monoclinic InNbS3 (P21/m, no. 11), +0.5% biaxial strain parallel to (100) by rev-vdW-DF2 → DOS within ~0.2 eV of EF 0.204 states/eV per atom, E_strained − E_unstrained 0.283 meV/atom, mean in-plane stress σ∥ (positive = tensile) 0.581 GPa
rhombohedral WCo3Si4 (R3, no. 146) by PBEsol → DOS within ~0.2 eV of EF 0.743 states/eV per atom
hexagonal Au5Li (P-62m, no. 189) by HSEsol → DOS within ~0.2 eV of EF 0.203 states/eV per atom
orthorhombic Mg2Pt4B (Cmmm, no. 65) by r²SCAN+SOC → DOS within ~0.2 eV of EF 0.291 states/eV per atom